Simulation summary

With DFT (r2SCAN), we obtain for orthorhombic Ga3AlPAs3 (Pmm2, orthorhombic) ((001) biaxial strain, ε = +1%) a lattice constant a of 4.013 Å, a lattice constant b of 8.029 Å, a lattice constant c of 5.560 Å, a density of 4.560 g/cm³, a mean distance to the nearest neighbour of 2.422 Å and a shortest distance from Al to its first shell of neighbours of 2.399 Å.